Simulation summary

compound, space group, system, method, result
W5Ge4Si6, Cm, -1% biaxial strain in the (001) plane, DFT-PBEsol, DOS within ~0.4 eV of E_F 0.177 states/eV per atom; strain energy per atom 4.616 meV per atom; average in-plane stress (σ_xx + σ_yy)/2 (tensile > 0) -5.379 GPa
InAlPSb, "Pmm2, no. 25", -, GW (G0W0 from PBE), theoretical electronic band gap 0.67 eV
Ti3Nb, Imm2, -2% biaxial strain in the (100) plane, DFT-PBE, cell volume per atom 17.1 A^3/atom
4H-SiC, P63mc, +1% uniaxial strain along [11-20], MACE-MPA-0 (machine-learned potential), strain energy per atom 1.340 meV per atom; uniaxial stress (tension positive) 4.053 GPa
ZnPbCl₆, "R3̄, no. 148", -, HSE06@PBE, theoretical lowest direct bandgap 1.638 eV
Ba2BiSbO6, Fm-3m, -, DFT-PBE, reciprocal of the direction-averaged inverse hole effective mass 0.690 m0
Ta₂TiCN₂, "Amm2, no. 38", -, DFT-PBE, cell volume per atom 11.6 A^3/atom
In₄GaP₄As, "Cm, no. 8", -, DFT-PBEsol, shortest bond length from As to its first coordination sphere 2.595 angstrom; first-shell As bond distance (max.) 2.617 angstrom
LiPd₂Sb, "Fm3̄m, no. 225", -, DFT-PBEsol, c44 62.49 GPa; polycrystalline Poisson's ratio ν (Hill average) 0.379
Ba₂MnSnO₆, "P3̄m1, no. 164", +1% uniaxial strain parallel to [0001], RPBE, theoretical electronic band gap 1.72 eV
wurtzite HgS, -, -2.4% uniaxial strain parallel to [112̄0], PET-MAD-S 1.6 (machine-learned potential), lowest q = 0 optical phonon frequency ν_opt (minus sign if imaginary) 23.04 1/cm
ScAlBN3, P-3m1, -, DFT (LDA), DOS within ~0.4 eV of E_F 0.399 states/eV per atom